Calculated properties

At the r2SCAN level, monoclinic ordered In$_{0.5}$Ga$_{0.25}$Al$_{0.25}$P$_{0.75}$As$_{0.25}$ in Cm, #8 (remark: doubtful: it includes the strain energy of another functional's geometry) shows a mixing energy relative to Ga$_{3}$AlP$_{3}$As and In$_{3}$AlP$_{3}$As in the R3m structure of 23.68 meV/atom.